First-principles data

1. K6MgO4(10-10) surface (space group P63mc, hexagonal), K termination above 2 K, from the bulk band edges: r²SCAN (remark: The ionisation energy lies outside the usual range, so it may be wrong) CBM depth below vacuum -0.58 eV
2. cobaltite (CoAsS), (001) slab, S termination above Co, from the bulk band edges: HSE06 CBM depth below vacuum 3.82 eV
3. TmP5 (space group P21/m), (010) surface, ending in TmP over P, from the bulk band edges: HSE06 (remark: 4f levels left out) CBM depth below vacuum 4.08 eV
4. MnPtF6(01-12) surface (space group R-3, rhombohedral), F termination above 2 F, from the bulk band edges: r2SCAN+U CBM depth below vacuum 5.97 eV
5. Cu2CdSiSe4(103) surface (space group I-42m, tetragonal), Cu termination above Se, from the bulk band edges: r²SCAN CBM depth below vacuum 4.32 eV
6. NaAgF4(100) surface (space group I4/mcm, tetragonal), 2 F termination above NaAg, from the bulk band edges: r²SCAN CBM depth below vacuum 7.23 eV
7. BaSr3Zr4O12 (space group Pm), (010) surface, ending in 2 O over 2 Zr, from the bulk band edges: HSE06 CBM depth below vacuum 1.28 eV
8. rock-salt CaS(100) surface, CaS termination above CaS, from the bulk band edges: HSE06 CBM depth below vacuum 1.99 eV
9. double perovskite La2MgGeO6(10-14) surface, O termination above O and La2MgGeO2, from the bulk band edges: HSE06 CBM depth below vacuum 1.42 eV
10. KTlO2(21-34) surface (space group R-3m, rhombohedral), KTlO2 termination above KTlO2, from the bulk band edges: HSE06 CBM depth below vacuum 3.19 eV
11. AgCd2AlS4(101) surface (space group I-42m, tetragonal), a half layer of Ag termination above S, from the bulk band edges: r²SCAN CBM depth below vacuum 4.38 eV
12. AgCuIn2Te4(101) surface (space group I-4, tetragonal), Te termination above In and Te, from the bulk band edges: HSE06 CBM depth below vacuum 4.38 eV
13. Ca2CrVO7(010) surface (space group Cm, monoclinic), Ca termination above 2 O, from the bulk band edges: HSE06 CBM depth below vacuum 3.00 eV
14. MgHf2O5(001) surface (space group Cmcm, orthorhombic), MgO termination above O, from the bulk band edges: r²SCAN CBM depth below vacuum 0.53 eV
15. Ba2TiS4 (space group P21/m), (010) surface, ending in S over Ba2TiS2, from the bulk band edges: HSE06 CBM depth below vacuum 3.15 eV
16. LaTaON2 (space group Fmmm), (001) surface, ending in TaON over LaN, from the bulk band edges: r²SCAN CBM depth below vacuum 4.29 eV